Task: estimate the LDA result for ordered Si2.5Ge0.5N4 (No. 6) ((001) biaxial strain, ε∥ = +3%, ε⊥ = 0).
Answer: directionally averaged hole effective mass (harmonic mean) 1.020 m_0

Task: estimate the GLLB-SC result for Bi6 Cd4 Cl1 I1 (No. 5).
Answer: directionally averaged hole effective mass (harmonic mean) 0.262 m_0

Q: What does RPBE give for Cs3Rb5O4 (R3m) (remark: doubtful)?
A: The directionally averaged hole effective mass (harmonic mean) is 5.595 m_0.

Task: estimate the r2SCAN result for ZrHfO4 (I-4m2) (remark: doubtful).
Answer: directionally averaged hole effective mass (harmonic mean) 1.138 m_0

Q: What does r2SCAN give for Al2 Lu1 Sc1 Se6 (No. 14)?
A: The directionally averaged hole effective mass (harmonic mean) is 0.448 m_0.

Q: What does PBEsol give for In1 O4 Sc1 Zn1 (No. 160) (under biaxial strain of +1.6% in the (11-20) plane)?
A: The directionally averaged hole effective mass (harmonic mean) is 1.792 m_0, the elastic strain energy is 3.993 meV atom⁻¹ and the average in-plane stress (tensile positive) is 3.344 GPa.

Q: What does LDA give for S5 Se1 Sn3 (No. 156)?
A: The directionally averaged hole effective mass (harmonic mean) is 0.540 m_0.

Q: What does PBE give for ordered Ga0.5Al0.5P (No. 156)?
A: The directionally averaged hole effective mass (harmonic mean) is 0.312 m_0.

Q: What does LDA give for K2 O3 Zr1 (No. 62) (strained +6.75% in shear between [001] and [010])?
A: The directionally averaged hole effective mass (harmonic mean) is 2.471 m_0.

Task: estimate the PW91 result for Li1 Na1 Nb1 O6 Ta1 (No. 146).
Answer: directionally averaged hole effective mass (harmonic mean) 2.442 m_0

Task: estimate the PBE result for a 2D sheet of Mo1 O8 V2 (uniaxial strain of -0.5% parallel to the shortest primitive vector).
Answer: directionally averaged hole effective mass (harmonic mean) 6.282 m_0, elastic strain energy 0.113 meV atom⁻¹ and 2D uniaxial stress σ (positive in tension) -0.259 N/m

Q: What does r2SCAN give for Ga1 N5 Sc2 Y2 (No. 160)?
A: The directionally averaged hole effective mass (harmonic mean) is 0.642 m_0.

Task: estimate the PBEsol result for ordered ZnSe0.2Te0.8 (No. 44).
Answer: directionally averaged hole effective mass (harmonic mean) 0.195 m_0

Task: estimate the r2SCAN result for SrBi2Ta2O9 (I4/mmm) (-2% biaxial strain in the (001) plane).
Answer: directionally averaged hole effective mass (harmonic mean) 1.710 m_0, elastic strain energy 12.89 meV atom⁻¹ and average in-plane stress (tensile positive) -7.607 GPa

Q: What does PBEsol give for O2 Si1 (No. 9) (uniaxially strained by -1.2% along [010]) (remark: doubtful)?
A: The directionally averaged hole effective mass (harmonic mean) is 2.396 m_0.

Task: estimate the GFN1-xTB (tight binding) result for Ge1 Si5 (No. 51) (uniaxially strained by -1.6% along [010]).
Answer: directionally averaged hole effective mass (harmonic mean) 0.279 m_0, elastic strain energy 2.195 meV atom⁻¹ and stress along the uniaxial loading direction (positive for tension) -1.975 GPa

Q: What does PBE give for vacancy-ordered double perovskite Rb2SnCl6 (remark: doubtful)?
A: The directionally averaged hole effective mass (harmonic mean) is 1.839 m_0.

Task: estimate the PBEsol result for ordered AlP0.25As0.75 (No. 25) (under biaxial strain of +1% in the (001) plane).
Answer: directionally averaged hole effective mass (harmonic mean) 0.270 m_0, elastic strain energy 1.480 meV atom⁻¹ and average in-plane stress (tensile positive) 1.083 GPa

Q: What does r2SCAN+rVV10 give for Pb4Sb2S5Te2 (R-3m)?
A: The directionally averaged hole effective mass (harmonic mean) is 0.136 m_0.

Q: What does r2SCAN+D3(BJ) give for MgCdZn2O4 (Amm2)?
A: The directionally averaged hole effective mass (harmonic mean) is 0.679 m_0.

Q: What does r2SCAN+D3(BJ) give for Mg2CaHgO4 (R3m) (at 10 GPa) (remark: doubtful)?
A: The directionally averaged hole effective mass (harmonic mean) is 1.514 m_0.

Task: estimate the LDA result for Ge4SSe3 (Pm) (+2% biaxial strain in the (001) plane).
Answer: directionally averaged hole effective mass (harmonic mean) 0.575 m_0, elastic strain energy 5.511 meV atom⁻¹ and average in-plane stress (tensile positive) 1.973 GPa

Task: estimate the r2SCAN result for Ge1 Hf1 O8 Si2 (No. 156).
Answer: directionally averaged hole effective mass (harmonic mean) 1.757 m_0

Task: estimate the PBE+D3 result for laffittite (AgHgAsS3) ((001) biaxial strain, ε∥ = +1%, ε⊥ = 0).
Answer: directionally averaged hole effective mass (harmonic mean) 1.246 m_0